{"compound": "PtSiSb", "space_group": "No. 61", "system": "conduction-band electrons", "method": "r²SCAN+SOC", "remark": "The undoped crystal's own electrons and holes change the coefficient by 10 μV/K or more up to 10¹⁸ per cm³ at 300 K, up to 10²⁰ at 600 K and up to 10²⁰ at 900 K, and the second set's often at heavier doping and lower temperature too. Those values, of which some even have their sign reversed, hang on the gap, and on giving electrons and holes the same relaxation time. HSE06 gives these bands a gap of 0.40 eV", "600 K Seebeck coefficient when doped to 1e+19 carriers per cubic centimeter [uV/K]": 2}
{"compound": "ZnGeAsP", "space_group": "No. 160", "system": "conduction-band electrons", "method": "HSE06+SOC", "600 K Seebeck coefficient when doped to 1e+18 carriers per cubic centimeter [uV/K]": -46, "600 K Seebeck coefficient when doped to 1e+19 carriers per cubic centimeter [uV/K]": -99, "600 K Seebeck coefficient when doped to 1e+20 carriers per cubic centimeter [uV/K]": -119}
{"compound": "lanthanum copper silicide LaCuSi", "space_group": "No. 194", "system": "hole carriers", "method": "HSE06+SOC", "600 K Seebeck coefficient when doped to 1e+21 carriers per cubic centimeter [uV/K]": -10}
{"compound": "downeyite (SeO2)", "system": "conduction-band electrons", "method": "r²SCAN+SOC", "600 K Seebeck coefficient when doped to 1e+18 carriers per cubic centimeter [uV/K]": -683, "600 K Seebeck coefficient when doped to 1e+19 carriers per cubic centimeter [uV/K]": -485, "600 K Seebeck coefficient when doped to 1e+20 carriers per cubic centimeter [uV/K]": -291, "600 K Seebeck coefficient when doped to 1e+21 carriers per cubic centimeter [uV/K]": -125}
{"compound": "ThPSe", "space_group": "No. 129", "system": "conduction-band electrons", "method": "r²SCAN+SOC", "remark": "The undoped crystal's own electrons and holes change the coefficient by 10 μV/K or more up to 10²¹ per cm³ at 300 K, up to 10²¹ at 600 K and up to 10²¹ at 900 K, and the second set's often at heavier doping and lower temperature too. Those values, of which some even have their sign reversed, hang on the overlap, and on giving electrons and holes the same relaxation time. r2SCAN can close a real gap", "600 K Seebeck coefficient when doped to 1e+18 carriers per cubic centimeter [uV/K]": 1, "600 K Seebeck coefficient when doped to 1e+19 carriers per cubic centimeter [uV/K]": 1, "600 K Seebeck coefficient when doped to 1e+20 carriers per cubic centimeter [uV/K]": 1}
{"compound": "rubidium mercury palladium bromide Rb2Hg2PdBr8", "space_group": "No. 12", "system": "hole carriers", "method": "HSE06+SOC", "600 K Seebeck coefficient when doped to 1e+18 carriers per cubic centimeter [uV/K]": 724, "600 K Seebeck coefficient when doped to 1e+19 carriers per cubic centimeter [uV/K]": 525, "600 K Seebeck coefficient when doped to 1e+20 carriers per cubic centimeter [uV/K]": 326, "600 K Seebeck coefficient when doped to 1e+21 carriers per cubic centimeter [uV/K]": 124}
{"compound": "As8Te9", "space_group": "No. 166", "system": "hole carriers", "method": "r²SCAN+SOC", "remark": "The undoped crystal's own electrons and holes change the coefficient by 10 μV/K or more up to 10¹⁹ per cm³ at 300 K, up to 10²⁰ at 600 K and up to 10²⁰ at 900 K, and the second set's often at heavier doping and lower temperature too. Those values, of which some even have their sign reversed, hang on the overlap, and on giving electrons and holes the same relaxation time. r2SCAN can close a real gap. HSE06 gives these bands no gap", "600 K Seebeck coefficient when doped to 1e+18 carriers per cubic centimeter [uV/K]": -18, "600 K Seebeck coefficient when doped to 1e+19 carriers per cubic centimeter [uV/K]": -7}
{"compound": "yttrium copper magnesium telluride YCuMgTe3", "space_group": "No. 11", "system": "hole carriers", "method": "r²SCAN+SOC", "remark": "The undoped crystal's own electrons and holes change the coefficient by 10 μV/K or more up to 10¹⁸ per cm³ at 600 K and up to 10¹⁹ at 900 K, and the second set's often at heavier doping and lower temperature too. Those values hang on the gap, and on giving electrons and holes the same relaxation time. r2SCAN usually makes a gap too narrow. HSE06 gives these bands a gap of 0.88 eV", "600 K Seebeck coefficient when doped to 1e+21 carriers per cubic centimeter [uV/K]": 19}